According to MS-B86bl, substitutional Pt on the Pb site in α-PbO2 (1/8 substitution) has a theoretical highest occupied to lowest unoccupied eigenvalue gap of 0.000 eV.